{"compound": "ordered In0.25Al0.75P", "space_group": "P-43m, #215", "system": "indium-site silicon, ordered alloy", "method": "DD-RSH-CAM", "remark": "this charge state isn't settled", "closest silicon–phosphorus distance, charge state +1 [Å]": 2.29, "magnitude of the Si displacement from its lattice site for defect charge +1 [Å]": 0.01, "closest silicon–phosphorus distance, charge state 0 [Å]": 2.29, "magnitude of the Si displacement from its lattice site for defect charge 0 [Å]": 0.04}